Simulation summary

formula, space group, system, expt., theory, maximum local spin moment [μ_B]
rutile NiF2, P42/mnm, under -0.8% of biaxial strain in the (001) plane, "unstrained NiF2 (rutile, P42/mnm): ordered moment 2 μB (for Ni)", DFT-PBEsol, 1.559